DFT results

bare a-HfO2, reacted HCl (split into Cl (on Hf) and H (on O)), areal coverage of 0.84 per square nanometer; r2SCAN on r2SCAN+rVV10 geometries (remark: one small patch, and a learned potential made the glass; other products may be lower); change in vacuum level on adsorption (after minus before) 0.09 eV
(101) surface of α-cristobalite SiO2 with OCH3 at a coverage of 4.9 nm⁻², reacted SiCl4 (split into Cl3Si (on O) and CH3Cl (with CH3 from the slab, with no bond to the surface)), areal coverage of 0.61 per square nanometer; r2SCAN on r2SCAN+rVV10 geometries (remark: other products may be lower); change in vacuum level on adsorption (after minus before) 0.47 eV
bare Ge(100) slab with p(2×2) dimer buckling, intact adsorbed thiophene, areal coverage of 0.78 per square nanometer; r2SCAN on r2SCAN+rVV10 geometries; change in vacuum level on adsorption (after minus before) -0.28 eV
clean Si(111) 2×2, adatom/rest-atom reconstructed, reacted ZrCl4 (split into Cl3Zr (on Si) and Cl (on Si)), areal coverage of 0.65 per square nanometer; r2SCAN on r2SCAN+rVV10 geometries (remark: the real surface's full reconstruction is left out; other products may be lower); change in vacuum level on adsorption (after minus before) 0.46 eV
F/a-Al2O3 at 7.2 F atoms nm⁻², intact adsorbed AlMe2(OiPr), areal coverage of 0.90 per square nanometer; r2SCAN on r2SCAN+rVV10 geometries (remark: one small patch, and a learned potential made the glass; the surface is metastable, as it has a lower form; a bond of the surface opens); change in vacuum level on adsorption (after minus before) -0.53 eV
wurtzite ZnO(10-10) fluorinated to 11.9 F/nm², intact adsorbed HCOOH, areal coverage of 0.75 per square nanometer; r2SCAN on r2SCAN+rVV10 geometries (remark: the surface is metastable, as it has a lower form; at best metastable, as a reacted form is lower); change in vacuum level on adsorption (after minus before) -0.48 eV
pristine (-111) facet of m-ZrO2, reacted tBuOH (split into C4H9O (on Zr) and H (on O)), areal coverage of 0.75 per square nanometer; r2SCAN on r2SCAN+rVV10 geometries (remark: other products may be lower); change in vacuum level on adsorption (after minus before) -0.26 eV